| Formula | Space group | Case | Functional | Remark | Result |
|---|---|---|---|---|---|
| hydroxylated MgO(111) (13.1 bridging OH/nm²) | - | surface Mg atom (bonded to 5 O, and to F of the adsorbate; 1.1 Å below the adsorbate-free surface's top heavy atom; one of 3 alike) beside reacted HF (split into F (on Mg) and H2O (with OH from the slab, with no bond to the surface)), surface coverage 1.09 nm⁻² | r²SCAN on r²SCAN+rVV10 geometries | other products may be lower | ground-state QTAIM charge of Mg 1.67 e; final-state Bader charge of Mg, including the core-hole charge 2.32 e; CLS_max − CLS_min for Mg 2p3/2 over like atoms (initial state) 0.06 eV |
| titanium disilicide | Fddd | Mg substituting for Ti at the (001) stacking fault, displacement vector 1/4[110], lattice parameters b < a < c | DFT (r2SCAN) | - | Q_Bader(Mg), site nearest the fault plane 1.62 e; distance between magnesium and its closest atom, for Mg on the site nearest the fault plane 2.649 Å; QTAIM charge of Mg at a site remote from the fault 1.63 e; d_NN(Mg) far from the fault 2.627 Å; ΔV_rel at a site remote from the fault plane 5.4 Å³ |